SrZnAl₂O₅ (C2) | SevenNet-0+D3(BJ) (machine-learned potential) | polycrystalline shear modulus in the Voigt-Reuss-Hill approximation: 31.62 GPa | Young's modulus (Voigt–Reuss–Hill average): 85.68 GPa | Poisson's ratio (Hill): 0.355 | polycrystalline longitudinal sound velocity: 5.705 km/s | polycrystalline shear wave velocity: 2.706 km/s | Debye temperature from elastic constants: 393.1 K
Ba₃MgO₄ (Cmmm) | r²SCAN+D3(BJ) | lowest zone-center optical phonon frequency (negative if imaginary): -200.6 cm-1 | average high-frequency dielectric constant: 3.920 | mean long-wavelength refractive index: 1.980
HfZr₂WN₄ (Pmm2) | HSEsol | DOS near EF (about ±0.2 eV): 0.272 states/eV per atom
TaWRu₄Pt₂ (C2/m) | HSE | volume: 14.4 Å^3/atom
Zr₂PtCuAl₄ (Amm2) | r²SCAN+SOC | DOS near EF (about ±0.2 eV): 0.509 states/eV per atom
BiSeO (I4/mmm) | r²SCAN | volume: 20.7 Å^3/atom
CuSc2InN (P4/mmm) | GGA-PBEsol | mass density: 6.000 g/cc | mean nearest-neighbour (NN) spacing: 2.291 Å | lattice parameter a: 4.369 Å | cell length c: 4.092 Å | average Cu-site bond length (2 nearest neighbors): 2.046 Å
InGa₂P₂As (P1) | HSE | highest Gamma-point phonon wavenumber of the calculated cell: 365.8 cm-1 | alloy formation enthalpy from the C222 parent compounds Ga₃P₂As and In₃P₂As: 15.93 meV/atom
CaCo₂Si₂ (I4/mmm), -2.4% biaxial strain in the (001) plane | HSE (remark: without LO-TO splitting) | highest Γ-point phonon frequency: 436 cm-1
Mg₂CdHgTe₄ (P3m1), +2% biaxial strain in the (0001) plane | WC | strain energy: 5.255 meV/atom | mean in-plane normal stress in the tension-positive convention: 1.283 GPa
ZrSi₂Ge (I4/mmm), on the lattice of ZrGa2Ge | rev-vdW-DF2 | DOS near EF (about ±0.2 eV): 0.549 states/eV per atom | ⟨vF⟩: 5.689 10⁵ m/s
Ba₂AuAs (Fm-3m) | SCAN | volume: 31.6 Å^3/atom
Cs2Pt3Te4 (Fmmm) | PET-MAD-S 1.6 (machine-learned potential) | volume: 34.6 Å^3/atom
Rb₂CdF₄ (I4/mmm), +0.8% biaxial strain in the (001) plane | LDA | volume: 18.2 Å^3/atom
Na₃LuBr₆ (R3) | PBEsol+D3 | volume: 28.7 Å^3/atom
FeGe2 (I4/mcm), at 6 GPa | GGA-PBEsol | lowest zone-center optical phonon frequency (negative if imaginary): 154.5 cm-1